First-principles data

| Formula | Case | Method | Remark | Stable charge across the gap of amorphous InGa3Zn2O8 [e] |
|---|---|---|---|---|
| C replacing Al near the interface of an amorphous Al₂O₃ layer on amorphous InGa₃Zn₂O₈ | interface 1, depth 0.6 Å into a-InGa₃Zn₂O₈, 5 oxygen neighbors | hybrid DFT (HSE06) | one site in one model; shallow levels aren't counted | 1 |